Calculated properties

monoclinic ZrO2 in P21/c, vacancy of Zr, charge -1, spin 1/2, about C1 symmetry, nucleus: Zr with 7 O at 2.03 to 2.29 Å, 3.13 Å from the atom with the most spin | HSE (remark: the state is in doubt; the isotropic part is numerically unsure by about 3 MHz; the isotropic part lacks core polarization) | zirconium-91 principal hyperfine coupling (smallest in magnitude): 2.03 MHz | zirconium-91 principal hyperfine coupling (intermediate in magnitude): 3.73 MHz | largest-magnitude principal value of the ⁹¹Zr hyperfine tensor: 4.37 MHz
amorphous In-Ga-O with In:Ga = 1:2, H atom (neighbours Ga at 1.72 Å (which has 4 O), Ga at 1.85 Å (4 O); nearest O at 2.32 and 2.40 Å) at an O vacancy holding two H (charge +2; as one H on metal and a hydroxyl; the missing O was bonded to 4 Ga; nearest metals Ga at 1.8 Å, Ga at 2.0 Å, Ga at 2.2 Å, Ga at 2.2 Å and Ga at 3.3 Å) | HSE06 on r²SCAN geometries (remark: such values missed their lab check, which had only other elements; a learned potential made the glass) | quadrupolar coupling C_Q(²H): -0.040 MHz | electric-field-gradient (EFG) asymmetry η: 0.59
amorphous InGaZnO4 with a low mass density of 4.75 g cm⁻³, H atom (neighbours Ga at 1.61 Å (which has 3 O), Zn at 1.74 Å (3 O); nearest O at 2.77 and 2.81 Å) at an O vacancy holding one H (charge 0; as H on metal; the missing O was bonded to 1 Ga and 3 Zn; nearest metals Ga at 1.6 Å, Zn at 1.8 Å, Zn at 2.2 Å, Zn at 3.7 Å and Zn at 3.8 Å) | r²SCAN (remark: a learned potential made the glass; this form is never the stable one in HSE06) | s-orbital spin population in the atom's PAW sphere: 0.001 electrons
Mg:HfO2 in the antipolar Pbca phase, 3.12 cation% Mg, with compensating V_O on 1.56% of O sites, Hf31MgO63 SQS supercell, one configuration, matched to the polar phase's (001) plane at 0% biaxial strain, own lowest-energy orientation | DFT-LDA (remark: not checked against measurements) | calculated energy band gap (counting any defect levels): 3.8 eV
normal Al-O bond near the interface of a-ZrO2 on a-Al2O3, 1.0 Å into the amorphous Al2O3 from interface 1, total charge 0, reaction: among the atoms of Al-O + HF, a step that breaks Zr-F, Zr-F, O-Al, O-H and Al-O and forms O-H, Al-F and Al-F | RPBE (remark: one path at one site in one model; an end point may not be fully relaxed; not checked against measurements) | E_FS − E_IS: -0.05 eV
non-crystalline Al2O3 carrying 7.2 fluorine atoms per nm² of surface, surface Al atom (bonded to F and 3 O, and to F of the adsorbate; 1.3 Å below the adsorbate-free surface's top heavy atom) beside reacted XeF2 (split into Xe (with no bond to the surface) and 2 × F (on Al)), surface coverage 0.90 nm⁻² | HSE06 ΔSCF on r²SCAN+rVV10 geometries (remark: its lab check passed, but had no case like this; one small patch, and a learned potential made the glass; the surface is metastable, as it has a lower form; its calibration, in a metal, may not carry over; other products may be lower) | aluminum 2p3/2 ionisation energy referred to the adsorbate-free surface's vacuum level after calibration against a single measured line: 81.60 eV
hexagonal MoC in P-6m2, migration of the H interstitial, highest saddle point for 3D diffusion, H coordinated by 1 C, host C displaced from lattice sites | r²SCAN | lower H vibrational frequency ħω normal to the jump path in a rigid host lattice: 247 meV | upper local-mode energy ħω_⊥ of hydrogen transverse to the path (frozen host): 329 meV
diamond (111) (H-terminated apart from the reacting site), reaction H(g) + CH3* → CH2* + H2(g) (abstraction by a radical) at a surface C atom, neighbouring C site occupied by H, cell area 0.88 nm² | rev-vdW-DF2//r²SCAN+rVV10 (remark: not checked against measurements) | adsorption energy before reaction (negative if bound): -0.13 eV | E_rxn (separated products vs. separated reactants): -0.34 eV | energy of reaction from isolated reactants to adsorbed products, before any product desorbs: -0.39 eV | product desorption energy: 0.05 eV